DFT results

| formula | symmetry | case | functional | remark | volume [Å³ per atom] |
|---|---|---|---|---|---|
| Ba2Sc2P2C | I4/mmm, no. 139 | - | SevenNet-l3i5 (machine-learned potential) | doubtful: it relaxed to a cell whose proportions differ from the given one's by over 8% | 26.7 |
| La2Y2BiSb | Imma, no. 74 | - | PBEsol | - | 30.7 |
| ZrTiPbS2 | Cmcm, no. 63 | - | HSE06 | - | 20.5 |
| Hg2Zn3Se4Te | R3m | at 2 GPa | PBEsol | - | 25.1 |